Calculations on the point defect Hg_Zn (site 1 of 2) in MgZnO2 [Pmma, #51] (1 out of 8) with MS2 (remark: doubtful: it includes the strain energy of another functional's geometry) yield a substitution energy of 3.60 eV.
Calculations on the point defect Ag_Si in Zn2SiO4-II (1 out of 8) with DFT-r2SCAN yield a substitution energy of 12.34 eV.
Calculations on the point defect Ni_Ag in Au3Ag2In3 [P6_3/mcm, #193] (1 out of 8) with DFT-PBEsol yield a substitution energy of 0.55 eV.
With MS-PBEl, we obtain for Mo substituting for Ti (8-fold site) in Ti5Rh3 [P63/mcm] (1 in 20) (remark: doubtful: it includes the strain energy of another functional's geometry) a substitution energy of 0.71 eV.
Calculations on the point defect Mg_In (next to 2 As and 2 Sb) in In3Al3As4Sb2 [P2, #3] (1 out of 6) with vdW-DF3-opt2 (remark: doubtful: it includes the strain energy of another functional's geometry) yield a substitution energy of -0.17 eV.
Calculations on the point defect Zr_Ca in CaYSc2Se4 [P2/m, #10] (1 out of 4) with DFT-r2SCAN yield a substitution energy of 2.14 eV.
Calculations on the point defect Bi_Sn in TiSn3S7Se [R3m, #160] (1 out of 6) with DFT-PBEsol yield a substitution energy of 0.91 eV.
With DFT-r2SCAN, we obtain for the point defect Ga_Al in Ca3Al2P4 [C2/c, #15] (1 out of 8) a substitution energy of 0.65 eV.
With DFT-HSE06, we obtain for the point defect Te_Bi in Cs2Sr2AsBi [P4mm, #99] (1 out of 4) a substitution energy of -0.71 eV.
Calculations on the point defect I_Se (site 1 of 3) in Ge4SSe3 [P2_1, #4] (1 out of 12) with r2SCAN+rVV10 yield a substitution energy of 1.03 eV.
With PET-OMAD-S (machine-learned potential), we obtain for Zn substituting for Ag (site 1 of 2) in BeAg2SiTe4 [I-4] (1 in 16) a substitution energy of -0.26 eV.
Calculations on Mo substituting for Ta in TaFeAs [Pnma] (1 in 8) with DFT-PBEsol yield a substitution energy of 0.81 eV.